Calculated properties

compound	case	functional	remark	initial-state O 1s binding-energy shift (relative to its element's mean in the defect-free film) [eV]	initial-state O 1s binding-energy shift (relative to the same atom without the defect) [eV]
amorphous InGaZnO4 cooled from the melt at 3 K/ps	O atom (bonded to 1 In, 1 Ga and 1 Zn; 3.34 Å from the defect) at interstitial H (charge +1; as a hydroxyl; nearest metals Ga at 2.3 Å, Ga at 2.6 Å, In at 2.8 Å, In at 3.1 Å and In at 3.1 Å)	r2SCAN meta-GGA	not checked against measurements; a learned potential made the glass; without the cell's charged background, about 0.2 eV higher per unit of positive charge; with the core hole its sign may differ	0.06	0.06